Simulation summary

VPdAu (space group I4mm, tetragonal)
functional: r2SCAN
volume: 15.6 Å³/atom

YTaNbIr2 (space group I-4m2, tetragonal)
functional: r2SCAN
volume: 20.4 Å³/atom

TaV2Se6 (space group C2/m)
functional: r2SCAN+rVV10
volume: 22.1 Å³/atom

Ca2Pt3InAl4 (space group P-4m2)
functional: r2SCAN
volume: 19.6 Å³/atom